{"formula": "sodium-doped Hf0.5Zr0.5O2 in the polar Pca2_1 phase, Na on 6.25% of cation sites with compensating V_O on 4.69% of O sites", "case": "zero stress, one Hf15Zr15Na2O61 special quasirandom structure (SQS)", "xc": "r2SCAN+rVV10", "density ρ [g cm⁻³]": 7.817, "effective polar vibrational mode frequency [cm^-1]": 267}
{"formula": "Al2Cu", "sg": "I4/mcm", "case": "randomly placed Re atoms on Cu sites, 9% of Cu sites, equivalent to 2.9 per 100 total lattice sites", "xc": "DFT (PBEsol)", "density ρ [g cm⁻³]": 4.84, "ΔV/V_0 vs. the defect-free crystal with equal site count (uncertainty ≥ 0.5 percentage points) [%]": 1.1}
{"formula": "monoclinic-phase ZrO2 (P21/c) with 3.12% of anion sites occupied by N and 3.12% by Cl", "case": "Zr32O60N2Cl2 supercell, zero stress", "xc": "r2SCAN+rVV10", "density ρ [g cm⁻³]": 5.801, "effective polar vibrational mode frequency [cm^-1]": 341}
{"formula": "monoclinic (P21/c) HfO2 with Li on 6.25% of the cation sites and compensating vacancies on 4.69% of the O sites", "case": "stress-free, one quasi-random Hf30Li2O61 cell", "xc": "r2SCAN+rVV10", "density ρ [g cm⁻³]": 9.624, "effective polar vibrational mode frequency [cm^-1]": 346}
{"formula": "NiSi", "sg": "Pnma", "case": "randomly placed S atoms on Si sites, 3.1 per 100 lattice sites, or 6% of the Si sites", "xc": "DFT (PBEsol)", "density ρ [g cm⁻³]": 6.09, "ΔV/V_0 vs. the defect-free crystal with equal site count (uncertainty ≥ 0.5 percentage points) [%]": 0.3}
{"formula": "tetragonal (P42/nmc) HfO2:Be with Be at a cation-site fraction of 3.12% and compensating V_O at an O-site fraction of 1.56%", "case": "epitaxial constraint: polar phase (111), biaxial strain -2%, orientation of lowest energy for this phase, 1 SQS, Hf31BeO63", "xc": "r2SCAN+rVV10", "remark": "the tetragonal cell is distorted, and is tetragonal only on average", "density ρ [g cm⁻³]": 10.384, "effective polar vibrational mode frequency [cm^-1]": 261}
{"formula": "W", "sg": "Im-3m", "case": "randomly placed Ni atoms on W sites, 12.0 per 100 lattice sites", "xc": "DFT (PBEsol)", "density ρ [g cm⁻³]": 18.7, "ΔV/V_0 vs. the defect-free crystal with equal site count (uncertainty ≥ 0.5 percentage points) [%]": -3.3}
{"formula": "NiAl", "sg": "Pm-3m", "case": "randomly placed Re atoms on Ni sites, 2.8 per 100 lattice sites, or 6% of the Ni sites", "xc": "DFT (PBEsol)", "density ρ [g cm⁻³]": 6.49, "ΔV/V_0 vs. the defect-free crystal with equal site count (uncertainty ≥ 0.5 percentage points) [%]": 1.8}
{"formula": "solid Fe(C16H28P)2 (C16H28P has SMILES CCCc1[p-]c(CCC)c(CCC)c1CCC)", "case": "molecular crystal, sp. gr. P21/c, Z_prim = 4, one ordered configuration of the disordered crystal", "xc": "rev-vdW-DF2", "density ρ [g cm⁻³]": 1.191, "unique-axis length [Å]": 17.421}
{"formula": "AlCo", "sg": "Pm-3m", "case": "randomly placed interstitial C atoms, 11.8 per 100 host sites, ferromagnetic initial configuration", "xc": "DFT (PBEsol)", "remark": "a cell changed shape, which a film might not allow; not fully relaxed", "density ρ [g cm⁻³]": 5.91, "ΔV/V_0 vs. the defect-free crystal with equal site count (uncertainty ≥ 0.5 percentage points) [%]": 11.1}
{"formula": "solid W(C11H19N2)2(NtBu)O (C11H19N2 has SMILES CC(C)(C)c1cc(C(C)(C)C)[n-]n1)", "case": "molecular crystal, space group P-1, Z = 2 in the primitive cell, hypothetical structure based on the Mo analogue", "xc": "rev-vdW-DF2", "density ρ [g cm⁻³]": 1.482}
{"formula": "FeSi2", "sg": "P4/mmm", "case": "antisite disorder, Bragg–Williams order parameter 0.74, with 1 for perfect order and 0 for complete disorder, initialized ferromagnetically", "xc": "DFT (PBEsol)", "remark": "not fully relaxed", "density ρ [g cm⁻³]": 4.96, "ΔV/V_0 vs. the defect-free crystal with equal site count (uncertainty ≥ 0.5 percentage points) [%]": 2.3}